Calculated properties

formula  space group  case  method  remark  result
amorphous InGaZnO4 of low density (4.75 g/cm³)  -  In atom (neighbours O at 1.98, 2.03, 2.09 and 2.12 Å; nearest metal In at 3.22 Å; 5.45 Å from the defect) at an O vacancy (charge +1; the missing O was bonded to 2 In and 1 Zn; nearest metals In at 2.1 Å, Zn at 2.4 Å, Zn at 2.8 Å, Zn at 3.7 Å and Ga at 4.0 Å)  LAK on r2SCAN geometries  not checked against measurements; a learned potential made the glass; the isotropic part lacks core polarization; this form is never the stable one in HSE06  isotropic hyperfine interaction with the indium-115 nucleus 12.9 MHz; smallest-magnitude eigenvalue of the In-115 hyperfine matrix 10.4 MHz; principal hyperfine parameter Aii of ¹¹⁵In (second largest in magnitude) 11.4 MHz; strongest principal hyperfine coupling to the indium-115 nucleus 16.9 MHz
gaseous GaMe2(CH2tBu)  -  name: dimethyl(neopentyl)gallium  binary-encounter-Bethe (BEB) theory on G0W0 levels//ωB97X-D3(BJ)  not checked against measurements  total ionisation cross section σ_ion for 70 eV electrons 24.8 Å²; total ionisation cross section σ_ion for 100 eV electrons 24.0 Å²; total ionisation cross section σ_ion for 200 eV electrons 19.0 Å²; total ionisation cross section σ_ion for 500 eV electrons 11.3 Å²; total ionisation cross section σ_ion for 1000 eV electrons 6.91 Å²
ZrSiO4  I41/amd  Pb on Si's site  HSE06  this charge state isn't settled  minimum Pb–O interatomic distance in charge state +4 1.95 angstrom; magnitude of the Pb displacement from its lattice site for defect charge +4 1.64 angstrom; minimum Pb–O interatomic distance in charge state +3 1.93 angstrom; magnitude of the Pb displacement from its lattice site for defect charge +3 1.37 angstrom; minimum Pb–O interatomic distance in charge state 0 1.95 angstrom; magnitude of the Pb displacement from its lattice site for defect charge 0 0.07 angstrom
CH(ad) + O(ad) → C(ad) + OH(ad) on (100)-oriented Ir  -  -  r2SCAN+rVV10//rev-vdW-DF2  the same calculation in rev-vdW-DF2 missed its lab check  activation barrier from reactants adsorbed at infinite separation 1.55 eV
gaseous W(CO)5(NMe3)  -  name: pentacarbonyl(trimethylamine)tungsten  G0W0@ωB97X-D3(BJ)//ωB97X-D3(BJ)  not checked against measurements  ionization energy of occupied level 7, counted from the highest, degenerate levels grouped 14.0 eV; ionization energy of occupied level 8, counted from the highest, degenerate levels grouped 14.1 eV; ionization energy of occupied level 9, counted from the highest, degenerate levels grouped 14.5 eV; ionization energy of occupied level 10, counted from the highest, degenerate levels grouped 14.6 eV; ionization energy of occupied level 11, counted from the highest, degenerate levels grouped 14.9 eV; ionization energy of occupied level 12, counted from the highest, degenerate levels grouped 15.2 eV
amorphous Al2O3 sandwiched between TaN(001) electrodes with 4.8 additional O atoms/nm²  -  O atom (bonded to 2 Al at 1.72 to 1.74 Å and 1 La at 2.36 Å; bonded to the added La; 2.8 Å into the amorphous Al2O3 from the electrode's outer plane) at La on Ta's site (0.8 Å outside the electrode's outer plane) in a stack  PBEsol ΔSCF on r2SCAN geometries  atoms' shifts narrowly missed their lab check; one small model of the interface; the stack has a lower, rebuilt form; includes a wider rearrangement of the stack; atoms move off their sites; the shift's zero is unsure by a few tenths of an eV  O 1s CLS vs. the mean BE 3–5.5 Å from the metal in defect-free a-Al2O3 -0.74 eV; O 1s binding-energy shift excluding final-state screening, referenced to the average 3 to 5.5 Å from the metal in amorphous Al2O3 without the defect -0.39 eV; final-state relaxation contribution to the O 1s BE shift relative to the average for atoms 3 to 5.5 Å from the metal in pristine amorphous Al2O3 -0.35 eV
a-HfO2 with OH coverage of 6.7 nm⁻²  -  adsorbed product of the step O-Hf(NEtMe)3* + H2O → O-Hf(NEtMe)2(OH)* + HNEtMe (earlier: Hf(NEtMe)4 binds at O-H and loses NEtMe as HNEtMe), coverage 0.84 × 10¹⁴ cm⁻²  r2SCAN on r2SCAN+rVV10 geometries  one small patch, and a learned potential made the glass; the product may have lower forms  adsorbate-induced VL shift vs. the surface before adsorption 0.31 eV
thermal ALD of CuAl2 on Al/Cu-terminated θ-CuAl2(101) from Cu(hfac)2, then Al(CH3)3  -  doses: 10 Pa for 2 s then 100 Pa for 10 s, with 5 s purges, hfac: hexafluoroacetylacetonate  a mean-field microkinetic model on RPBE//rev-vdW-DF2 (worse than guessing on published processes)  this model missed its lab check; the precursor already loosens a ligand as it lands; the model has no sink for the precursor's carbon, so any that stays limits growth; saturation is unsure, as dense layers rebuild the surface; no growth of CuAl2, with solid AlF3 favoured; that may be false, as this functional puts deposition too far uphill  net areal density of Al atoms added per cycle at 100 °C 0.00 atoms/nm²; net areal density of Cu atoms added per cycle at 100 °C 0.00 atoms/nm²